formula; space group; method; result
Ga₂SrP₂; R3̄m, #166; r²SCAN; calculated bandgap 0.3 eV
GaRh₃Mg₂; P3̄m1, #164; r²SCAN; "Rh 4d electron count per atom (filled states) 8.7; Rh 4d-band center vs. EF (occupied states) -2.03 eV; Ga 4s electron count per atom (filled states) 1.2; Ga 4s-band center vs. EF (occupied states) -6.97 eV; Ga 4p electron count per atom (filled states) 2.4; Ga 4p-band center vs. EF (occupied states) -3.36 eV"